First-principles data

compound  symmetry  theory  result
C4H4Mn3O10P2  P-1  r2SCAN+U+rVV10  K/μ 2.27; longitudinal wave speed cL 5.17 km s⁻¹; shear-wave speed cs 2.72 km s⁻¹; average elastic wave velocity vm 3.04 km s⁻¹; Debye temperature 412 K; amorphous limit of the lattice thermal conductivity 1.2 W/mK
rhombohedral La3AmZr4O14  R-3m  DFT-r2SCAN  n(Am 5f) per atom summed over filled states 6.2; occupied Am 5f band center relative to the valence band maximum -0.64 eV; n(Zr 4d) per atom summed over filled states 1.7; occupied Zr 4d band center relative to the valence band maximum -4.56 eV; n(O 2p) per atom summed over filled states 4.9; occupied O 2p band center relative to the valence band maximum -3.56 eV